Computed values

formula & case & method & remark & result \\
\hline
polar orthorhombic (Pca21) HfO2 with Y on 12.5% of the cation sites and compensating vacancies on 3.12% of the O sites & ε = +2% (biaxial), (001) film, Hf28Y4O62 SQS supercell, uniform P reversal, oxygen moving across the cation planes via a Pbcm structure & GGA-PBEsol & not checked against measurements & ΔE_sw (switching barrier) 183.2 meV per formula unit; total energy change on polarization reversal with the dopant configuration frozen 18.7 meV per formula unit; spontaneous polarization P_s (half the switched charge along c) 74.5 μC cm⁻² \\
As-doped wurtzite Al0.67Sc0.33N (4.17% anion substitution) & fully relaxed, one Al32Sc16N46As2 SQS, lowest unconstrained polarization switching pathway found for 48 f.u. & GGA-PBEsol & not checked against measurements & ΔE_sw (switching barrier) 64.0 meV per formula unit \\